{"formula": "a free-standing (-111) film of 6 cation layers cut from monoclinic (P21/c) HfO2", "case": "bare, doped with 1 Y for Hf and 1 interstitial H per 44 Å² cell, dopants in the second cation layer", "xc": "r2SCAN+rVV10", "remark": "not checked against measurements", "solution energy (taking up bixbyite Y2O3 and H2O and giving off monoclinic HfO2) [eV per Y]": 0.132, "change on doping in the vacuum-level step (face near the dopants minus far face) [eV]": 0.06}